RPBE//rev-vdW-DF2 run on Si2Cl6* → 2 SiCl3* on Si-terminated NbSi2(10-12) with 6.5 CH3/nm² preadsorbed, 1.53 nm² cell (remark: the surface itself rearranges; the layer rearranges into a higher form than its reference, and a lower one may exist; may include a further rebuilding of the surface; the clean surface's value is doubtful; further bonds break past the saddle; it binds differently on the clean surface) finished: energy of the transition state less that on the clean surface, both relative to the gas = 2.72 eV
rev-vdW-DF2 run on reaction Ru(hfac)2(CO)2* → Ru(hfac)(CO)2* + hfac* on Ru(0001) precovered with 3.8 NH per nm², 1.59 nm² cell, hfac: hexafluoroacetylacetonate (remark: this method missed its lab check on clean surfaces' barriers; the clean surface was searched harder than the layer; DFT didn't follow the whole path; the clean surface's value is doubtful; it binds differently on the clean surface) finished: energy of the transition state less that on the clean surface, both relative to the gas = 0.09 eV
optB88-vdW//rev-vdW-DF2 run on the reaction CH3CH2I* → C2H5* + I* on Ir(111) precovered with 1.9 (EtCp) per nm², 1.61 nm² cell (remark: the same calculation in rev-vdW-DF2 missed its lab check on clean surfaces' barriers; the clean surface's cell may differ in width; further bonds break past the saddle) finished: energy of the transition state less that on the clean surface, both relative to the gas = 0.32 eV
r2SCAN+rVV10//rev-vdW-DF2 run on *CH3CH2I → *CH3CHI + *H on Mo(110) predosed with iodine to 5.3 atoms nm⁻², 1.12 nm² cell (remark: the same calculation in rev-vdW-DF2 missed its lab check on clean surfaces' barriers; the barrier may be too high, as the path starts above the reactants' lowest state; the layer rearranges into a higher form than its reference, and a lower one may exist; the clean surface's value is doubtful) finished: energy of the transition state less that on the clean surface, both relative to the gas = 1.60 eV
RPBE//rev-vdW-DF2 run on reaction Si3H8* → SiH3SiH2* + SiH3* on Si-terminated tetragonal MoSi2(112) precovered with 3.6 (Cp) per nm², 1.65 nm² cell (remark: the barrier may be too high, as the path starts above the reactants' lowest state; the layer rearranges into a higher form than its reference, and a lower one may exist; the search may have missed a lower arrangement of the layer; the clean surface's cell may differ in width) finished: energy of the transition state less that on the clean surface, both relative to the gas = 1.89 eV
r2SCAN+rVV10//rev-vdW-DF2 run on reaction Rh(EtCp)(cod)* → Rh(cyclo[CH2CH2CHCHCH2CHCHCH])(EtCp)* + H* on Rh(211) precovered with 7.9 NH per nm², 1.78 nm² cell, cod: 1,5-cyclooctadiene (remark: the same calculation in rev-vdW-DF2 missed its lab check on clean surfaces' barriers; the slab's lower magnetic state isn't used; it binds differently on the clean surface) finished: energy of the transition state less that on the clean surface, both relative to the gas = 3.06 eV
optB88-vdW//rev-vdW-DF2 run on SiHCl3* dissociating to SiHCl2* + Cl* on Co/Si-terminated CoSi(100) at 0.6 iPr-dad/nm², 1.56 nm² cell, iPr-dad: 1,4-diisopropyl-1,4-diazabutadiene (remark: the same calculation in rev-vdW-DF2 missed its lab check on clean surfaces' barriers; the clean surface's value is doubtful; the clean surface's cell may differ in width) finished: energy of the transition state less that on the clean surface, both relative to the gas = -0.32 eV
optB88-vdW//rev-vdW-DF2 run on reaction Ni(iPr-dad)2* → Ni(CH3CH(CH3)NCHCHNC(CH3)CH3)(iPr-dad)* + H* on Ni/Si-terminated NiSi(111) precovered with 3.9 CH3 per nm², 1.54 nm² cell, iPr-dad: 1,4-diisopropyl-1,4-diazabutadiene (remark: the same calculation in rev-vdW-DF2 missed its lab check on clean surfaces' barriers; it binds differently on the clean surface) finished: energy of the transition state less that on the clean surface, both relative to the gas = 1.00 eV
r2SCAN+rVV10//rev-vdW-DF2 run on decomposition of adsorbed Si2H6 to adsorbed SiH3SiH2 and adsorbed H on silicon-terminated NiSi2(111) with 15.6 preadsorbed silicon atoms per square nanometer, 1.15 nm² cell (remark: the same calculation in rev-vdW-DF2 missed its lab check on clean surfaces' barriers; it binds differently on the clean surface) finished: energy of the transition state less that on the clean surface, both relative to the gas = 0.21 eV